Computed values

r2SCAN+rVV10//rev-vdW-DF2 run on reaction RhCp(CO)* → Rh(CO)* + (Cp)* on Rh(111) (remark: this method puts whole depositions too far uphill; the slab's lower magnetic state isn't used) finished: reaction energy with each species adsorbed separately = -0.05 eV
HSE06-D3(BJ)//r2SCAN+rVV10 run on amorphous SiO2 with 4.1 OH per nm², reaction Mo(CO)6 → Mo(CO)5* + CO at a full inhibitor layer of butyltrihydroxysilane (bound by Si(nBu)(OH)3 + H* → SiC4H11O2* + H2O; 2.8 per nm²), less one molecule per cell,, 1.45 nm² cell (remark: not checked against measurements; one patch of a glass that a learned potential made; the slab has a lower form) finished: reaction energy before product desorption, relative to the separated reactants = 0.31 eV
r2SCAN+rVV10//rev-vdW-DF2 run on the reaction MoH(EtCp)2* → Mo(EtCp)2* + H* on Mo(110) (remark: this method puts whole depositions too far uphill) finished: reaction energy with each species adsorbed separately = -0.26 eV
r2SCAN+rVV10 run on amorphous Si3N4 with 4.3 NH2 and 4.3 NH per nm², reaction [C2H3O2]* + Mo(cht)(CO)3 → [C2H3O2]Mo(cht)(CO)2* + CO (Mo(cht)(CO)3 = tricarbonyl(cycloheptatriene)molybdenum) at a full inhibitor layer of acetic acid (bound by AcOH + NH2* → C2H3O2* + NH3; 4.3 per nm²), 1.16 nm² cell (remark: not checked against measurements; its edge-sharing tetrahedra may be unusually reactive; one patch of a glass that a learned potential made; the slab has a lower form) finished: reaction energy before product desorption, relative to the separated reactants = 0.60 eV, reaction energy from the separated reactants to the separated products = 0.80 eV
optB88-vdW//rev-vdW-DF2 run on elementary step *Al(CH₃CH(CH₂)CH₃)2F → *Al(CH₃CH(CH₂)CH₃)F + *CH₃CH(CH₂)CH₃ over the Al-terminated Al₃Ti (110) facet (remark: this method puts whole depositions too far uphill) finished: reaction energy with each species adsorbed separately = -0.09 eV
RPBE//rev-vdW-DF2 run on *TaI₅ + *AlI₂ → *TaI₄ + *AlI₃ on Al-terminated Al₃Ta(110) (remark: this method puts whole depositions too far uphill) finished: reaction energy with each species adsorbed separately = -1.46 eV
optB88-vdW//r2SCAN+rVV10 run on Si(100) (2×1) reconstructed surface with every dimer atom capped by one Cl, reaction BCl3 → BCl2* + Cl* (opening one of the surface's Si-Si bonds), 1.18 nm² periodic slab model (remark: not checked against measurements) finished: reaction energy before product desorption, relative to the separated reactants = 1.50 eV
optB88-vdW//rev-vdW-DF2 run on reaction Mo((CH3)3CN)2(N(CH3)2)2* → Mo((CH3)3CN)2(CH3NCH2)(N(CH3)2)* + H* on Si-terminated hexagonal MoSi2(10-11) (remark: this method puts whole depositions too far uphill) finished: reaction energy with each species adsorbed separately = -0.54 eV
RPBE//rev-vdW-DF2 run on SiH₂CH₃(ads) → CH₃(ads) + SiH₂(ads) on Ru(0001) (remark: not checked against measurements; a bond is so stretched that an adsorbate may be little more than its pieces) finished: reaction energy with each species adsorbed separately = 0.70 eV
r2SCAN+rVV10//rev-vdW-DF2 run on reaction AlCpI2* → AlI2* + (Cp)* on Al/Ir-terminated IrAl(110) (remark: this method puts whole depositions too far uphill) finished: reaction energy with each species adsorbed separately = 0.43 eV
RPBE//rev-vdW-DF2 run on AlH(CH₃)₂F(a) → Al(CH₃)₂F(a) + H(a) on the Al-terminated (100) face of RuAl (remark: this method puts whole depositions too far uphill) finished: reaction energy with each species adsorbed separately = 0.19 eV
RPBE//rev-vdW-DF2 run on elementary step CHCHCHCHCH* + O* → CHCHCHCHC* + OH* on Ir(111) (remark: not checked against measurements) finished: reaction energy with each species adsorbed separately = -0.06 eV